Simulation summary

1. Al3NiTa2 (space group P6_3/mmc), at 10 GPa: hybrid DFT (HSE06) average volume per atom 13.9 Å³/atom